Computed values

DD-PBE0 on r²SCAN+rVV10 geometries gives CaTiO3 perovskite with 2 In on Ti sites and 1 oxygen vacancy per 8 f.u. (lowest arrangement found, stress-free, space group P1) (remark: not checked against measurements) a calculated band gap of 4.03 eV.

HSE06 on r²SCAN+rVV10 geometries gives polar orthorhombic (Pca21) Hf0.5Zr0.5O2 with Ba on 3.12% of the cation sites and compensating vacancies on 1.56% of the O sites ((111) film at +3% biaxial strain, one quasi-random Zr16Hf15BaO63 cell, uniform polarization reversal with oxygen crossing the cation planes, through Pbcm) a calculated band gap (at the transition state) of 5.07 eV.

HSE06 on r²SCAN+rVV10 geometries predicts that halite-structured Zn0.67Mg0.33O with a cation-site Na occupancy of 8.33% and compensating oxygen vacancies making up 4.17% of the O sublattice (stress-free, one quasi-random Zn28Mg16Na4O46 cell) (remark: this method missed its lab check) has a calculated band gap (counting any defect levels) of 2.67 eV.

HSE06 on r²SCAN+rVV10 geometries predicts that the P21/c monoclinic phase of HfO2 with Sc dopants on 3.12% of cation sites and V co-dopants on 3.12% (stress-free, one quasi-random Hf30ScVO64 cell) (remark: not checked against measurements) has a calculated band gap (counting any defect levels) of 2.89 eV.